First-principles data

When Co on the B site in boron nitride [No. 216] is calculated with r2SCAN with HSE06 band edges (remark: this method missed its lab check on levels), the zero phonon line (electron capture at charge 0) is 3.12 eV, the relaxation energy (electron capture at charge 0) is 0.45 eV, the mean phonon energy (electron capture at charge 0) is 133 meV, the lower bound on the Huang Rhys factor (electron capture at charge 0) is 3.4, the classical barrier to nonradiative capture (electron capture at charge 0) is 3.98 eV and the emission width at 300 K (electron capture at charge 0) is 0.58 eV.
We ran DD-RSH-CAM on a B interstitial in 4H-silicon carbide (remark: a lower state may be missing; this method missed its lab check on levels) and found that its zero phonon line (electron capture at charge +2) is 1.77 eV, its relaxation energy (electron capture at charge +2) is 0.45 eV, its mean phonon energy (electron capture at charge +2) is 71 meV, its lower bound on the Huang Rhys factor (electron capture at charge +2) is 6.4, its classical barrier to nonradiative capture (electron capture at charge +2) is 0.96 eV and its emission peak if radiative (electron capture at charge +2) is 1.32 eV.
When a Pd interstitial in hafnium oxide [No. 29] is calculated with DD-RSH-CAM (remark: a lower state may be missing; this method missed its lab check on levels), the zero phonon line (hole capture at charge 0) is 3.79 eV, the relaxation energy (hole capture at charge 0) is 1.84 eV, the mean phonon energy (hole capture at charge 0) is 41 meV, the lower bound on the Huang Rhys factor (hole capture at charge 0) is 44.7, the classical barrier to nonradiative capture (hole capture at charge 0) is 0.51 eV and the emission peak if radiative (hole capture at charge 0) is 1.94 eV.
We ran DD-RSH-CAM on a Ni interstitial in ferroelectric lithium niobate [No. 161] (remark: a lower state may be missing; a charge may not be stable; this method missed its lab check on levels) and found that its zero phonon line (electron capture at charge +3) is 4.66 eV, its relaxation energy (electron capture at charge +3) is 1.24 eV, its mean phonon energy (electron capture at charge +3) is 61 meV, its lower bound on the Huang Rhys factor (electron capture at charge +3) is 20.6, its classical barrier to nonradiative capture (electron capture at charge +3) is 2.35 eV and its emission peak if radiative (electron capture at charge +3) is 3.42 eV.
We ran HSE06 on Co on the Ge site in zinc-blende GeSi (remark: this method missed its lab check on levels) and found that its zero phonon line (hole capture at charge -1) is 0.58 eV, its relaxation energy (hole capture at charge -1) is 0.15 eV, its mean phonon energy (hole capture at charge -1) is 33 meV, its lower bound on the Huang Rhys factor (hole capture at charge -1) is 4.7, its classical barrier to nonradiative capture (hole capture at charge -1) is 0.29 eV and its emission peak if radiative (hole capture at charge -1) is 0.43 eV.
When interstitial Ti in Ta3N5 [Cmcm] is calculated with DD-RSH-CAM (remark: a lower state may be missing; this method missed its lab check on levels), the zero phonon line (hole capture at charge +3) is 1.39 eV, the relaxation energy (hole capture at charge +3) is 0.77 eV, the mean phonon energy (hole capture at charge +3) is 53 meV, the lower bound on the Huang Rhys factor (hole capture at charge +3) is 14.5, the classical barrier to nonradiative capture (hole capture at charge +3) is 0.13 eV and the emission peak if radiative (hole capture at charge +3) is 0.62 eV.
When Bi on Al's site in InAl7N8 [Cm] (an ordered alloy, on the 2a site with 4 N neighbours at a mean 1.91 Å) is calculated with DD-RSH-CAM, the zero phonon line (hole capture at charge 0) is 2.87 eV, the relaxation energy (hole capture at charge 0) is 0.74 eV, the mean phonon energy (hole capture at charge 0) is 66 meV, the lower bound on the Huang Rhys factor (hole capture at charge 0) is 11.3, the classical barrier to nonradiative capture (hole capture at charge 0) is 1.52 eV and the emission peak if radiative (hole capture at charge 0) is 2.12 eV.
We ran r2SCAN with HSE06 band edges on an As interstitial in diamond cubic silicon [No. 227] (remark: a lower state may be missing) and found that its zero phonon line (electron capture at charge +1) is 0.61 eV, its relaxation energy (electron capture at charge +1) is 0.17 eV, its mean phonon energy (electron capture at charge +1) is 29 meV, its lower bound on the Huang Rhys factor (electron capture at charge +1) is 5.8, its classical barrier to nonradiative capture (electron capture at charge +1) is 0.28 eV and its emission width at 300 K (electron capture at charge +1) is 0.23 eV.
We ran HSE06 on Nb on the Al site in alpha-alumina [No. 167] and found that its zero phonon line (electron capture at charge +2) is 4.54 eV, its relaxation energy (electron capture at charge +2) is 1.25 eV, its mean phonon energy (electron capture at charge +2) is 99 meV, its lower bound on the Huang Rhys factor (electron capture at charge +2) is 12.6, its classical barrier to nonradiative capture (electron capture at charge +2) is 2.17 eV and its emission peak if radiative (electron capture at charge +2) is 3.29 eV.
When Ge on the Ti site in rutile titanium dioxide is calculated with DD-RSH-CAM (remark: a charge may not be stable), the zero phonon line (electron capture at charge +1) is 3.24 eV, the relaxation energy (electron capture at charge +1) is 1.56 eV, the mean phonon energy (electron capture at charge +1) is 59 meV, the lower bound on the Huang Rhys factor (electron capture at charge +1) is 26.4, the classical barrier to nonradiative capture (electron capture at charge +1) is 0.46 eV and the emission peak if radiative (electron capture at charge +1) is 1.68 eV.
When B on the Se site in GeAsSe [No. 52] is calculated with DD-RSH-CAM, the zero phonon line (hole capture at charge -1) is 1.36 eV, the relaxation energy (hole capture at charge -1) is 0.21 eV, the mean phonon energy (hole capture at charge -1) is 23 meV, the lower bound on the Huang Rhys factor (hole capture at charge -1) is 9.0, the classical barrier to nonradiative capture (hole capture at charge -1) is 1.60 eV and the emission peak if radiative (hole capture at charge -1) is 1.15 eV.
We ran HSE06 on Na on the Al site in GaAl7N8 [No. 8] (ordered compound, not a random alloy, Wyckoff site 2a, 4 × N at d_avg = 1.90 Å) (remark: a lower state may be missing) and found that its zero phonon line (electron capture at charge -1) is 3.41 eV, its relaxation energy (electron capture at charge -1) is 0.77 eV, its mean phonon energy (electron capture at charge -1) is 74 meV, its lower bound on the Huang Rhys factor (electron capture at charge -1) is 10.4, its classical barrier to nonradiative capture (electron capture at charge -1) is 2.29 eV and its emission peak if radiative (electron capture at charge -1) is 2.65 eV.
We ran r2SCAN with HSE06 band edges + a polaron self-interaction correction on F on the O site in monoclinic zirconia [No. 14] (at the 4e position, surrounded by 3 zirconium and 1 oxygen atoms averaging 2.21 Å away) (remark: this method missed its lab check on levels) and found that its zero phonon line (hole capture at charge 0) is 4.80 eV, its relaxation energy (hole capture at charge 0) is 0.70 eV, its mean phonon energy (hole capture at charge 0) is 69 meV, its lower bound on the Huang Rhys factor (hole capture at charge 0) is 10.1, its classical barrier to nonradiative capture (hole capture at charge 0) is 6.01 eV and its emission width at 300 K (hole capture at charge 0) is 0.56 eV.
When Hg on the Ga site in wurtzite gallium nitride [No. 186] is calculated with HSE06 (remark: a charge may not be stable; not checked against measurements), the zero phonon line (electron capture at charge 0) is 2.52 eV, the relaxation energy (electron capture at charge 0) is 0.38 eV, the mean phonon energy (electron capture at charge 0) is 60 meV, the lower bound on the Huang Rhys factor (electron capture at charge 0) is 6.3, the classical barrier to nonradiative capture (electron capture at charge 0) is 3.03 eV and the emission peak if radiative (electron capture at charge 0) is 2.14 eV.
When Ag on the W site in 2H-tungsten diselenide is calculated with r2SCAN+rVV10 with HSE06 band edges (remark: a lower state may be missing), the zero phonon line (electron capture at charge 0) is 0.81 eV, the relaxation energy (electron capture at charge 0) is 0.08 eV and the emission width at 300 K (electron capture at charge 0) is 0.15 eV.
When Al on the Ga site in alpha-gallium oxide [No. 167] is calculated with DD-RSH-CAM (remark: a charge may not be stable), the zero phonon line (electron capture at charge +1) is 4.46 eV, the relaxation energy (electron capture at charge +1) is 1.70 eV, the mean phonon energy (electron capture at charge +1) is 55 meV, the lower bound on the Huang Rhys factor (electron capture at charge +1) is 30.7, the classical barrier to nonradiative capture (electron capture at charge +1) is 1.13 eV and the emission peak if radiative (electron capture at charge +1) is 2.77 eV.